r²SCAN+rVV10 with HSE06 band edges run on SrZn2As2 (10-11) (P-3m1) with a La (0001) (P63/mmc) overlayer, fit 3 (remark: this method failed a lab check: a barrier's change between two metals on one substrate) finished: electron barrier height = 0.241 eV, hole barrier height = 0.847 eV
r²SCAN+rVV10 run on Ga2Te5 (100) (I4/m)/CaF2 (111) (Fm-3m) interface finished: interfacial work of separation = 0.200 J m-2, shortest interatomic distance across the interface = 3.29 Å, interface dipole = 0.0210 eV
r²SCAN+rVV10 with HSE06 band edges run on BiAlO3 (11-20) (R3c) with an Al (110) (Fm-3m) overlayer (remark: this method failed a lab check: a barrier's change between two metals on one substrate) finished: electron barrier height = -0.0167 eV, hole barrier height = 3.70 eV
r²SCAN+rVV10 with HSE06 band edges run on Zn (0001) contact to monolayer SnSe (remark: this method failed a lab check: a barrier's change between two contacts, against spectra) finished: electron barrier height = 0.696 eV, hole barrier height = 0.849 eV
HSE06 + SOC run on InGaSb (In content 31.25%)/InAlSb (In content 50%) interface on In0.25Al0.75Sb(001) finished: barrier height for electrons going from the first layer to the second layer = 0.597 eV, barrier height for holes going from the first layer to the second layer = 0.192 eV, calculated energy gap of the first layer = 0.255 eV, calculated energy gap of the second layer = 1.04 eV
r²SCAN+rVV10 with HSE06 band edges run on NiAl (110) contact to monolayer SnSe2 (remark: the sheet didn't stay whole; this method failed a lab check: a barrier's change between two contacts, against spectra) finished: electron barrier height = 0.382 eV, hole barrier height = 1.05 eV
r²SCAN+rVV10 run on I-42d ZnSnP2(100) on P4/nmm LaSF(001) finished: interfacial work of separation = 0.516 J m-2, shortest interatomic distance across the interface = 3.06 Å, interface dipole = -0.284 eV
DFT-r2SCAN run on Ag/CdS (10-10) interface finished: interface energy per unit area = 0.719 J m-2